r2SCAN+rVV10 predicts that a neutral Ag monovacancy (VAg) in Ag2 Al2 S3 Se1 (No. 5) (under silver-rich conditions) has an energy of formation of 1.2 eV. r2SCAN predicts that a neutral O monovacancy (VO) in La3 Nb8 O24 (No. 12) (under oxygen-rich conditions) has an energy of formation of 4.6 eV. r2SCAN+rVV10 predicts that a neutral Al monovacancy (VAl) in Al5 Sb3 Te3 (No. 25) (under aluminum-rich conditions) has an energy of formation of 2.1 eV. r2SCAN predicts that a neutral O monovacancy (VO) in Cd1 Na2 O4 Si1 (No. 121) (under oxygen-rich conditions) has an energy of formation of 5.1 eV. r2SCAN predicts that a neutral N vacancy in CdHfN2 (P3m1) (N-rich) has an energy of formation of 1.4 eV. r2SCAN gives a neutral N monovacancy (VN) in orthorhombic ZnSnN₂ (No. 33) (under nitrogen-rich conditions) an energy of formation of 0.8 eV. r2SCAN gives a neutral S monovacancy (VS) in Cu1 Nb1 S4 Tl2 (No. 70) (under sulfur-rich conditions) an energy of formation of 3.4 eV. r2SCAN+rVV10 gives a neutral Bi monovacancy (VBi) in Bi1 In1 S2 (No. 166) (under bismuth-rich conditions) an energy of formation of 1.1 eV. HSE06 gives a neutral S monovacancy (VS) in Ag2 Mg1 S4 Si1 (No. 121) (under sulfur-rich conditions) an energy of formation of 2.8 eV. r2SCAN gives a neutral Cu vacancy in Cu4Ag (P4/nmm) (Cu-rich) an energy of formation of 0.8 eV. r2SCAN predicts that a neutral O monovacancy (VO) in Ag1 B1 O2 (No. 9) (under oxygen-rich conditions) has an energy of formation of 3.8 eV. r2SCAN+rVV10 gives a neutral Ag monovacancy (VAg) in Ag1 Cd2 Ga1 S2 Se2 (No. 8) (under silver-rich conditions) an energy of formation of 0.8 eV. r2SCAN+rVV10 predicts that a neutral N monovacancy (VN) in cubic antiperovskite Mg₃SbN (under nitrogen-rich conditions) has an energy of formation of 3.3 eV. HSE06+D3 predicts that a neutral S vacancy in InSiS3 (P-31m) (S-rich) has an energy of formation of 2.9 eV. r2SCAN predicts that a neutral Li monovacancy (VLi) in Fe4 Li8 O11 (No. 1) (under lithium-rich conditions) has an energy of formation of 3.1 eV. r2SCAN predicts that a neutral Cr monovacancy (VCr) in Ba1 Cr2 O4 (No. 59) (under chromium-rich conditions) has an energy of formation of 5.6 eV.